DFT results

PbCd4Te4Se in #44 by WC (remark: doubtful: it includes the strain energy of another functional's geometry) -> E_mix (ref. PbCd4Te5 and PbCd4Se5, both Imm2) -0.796 meV/atom